Simulation summary

MnCo₃O₈ (R-3m)
functional: HSE06
calculated lowest direct bandgap: 2.43 eV

Mn₅O₈ (C2/m)
functional: HSE06
calculated lowest direct bandgap: 2.45 eV

NpScBa₂O₆ (Fm-3m)
functional: HSE06
calculated lowest direct bandgap: 2.97 eV

NpTl₂Te₂O₈ (P-1)
functional: r²SCAN+U
calculated lowest direct bandgap: 1.72 eV
calculated band gap in the presence of spin-orbit coupling: 1.45 eV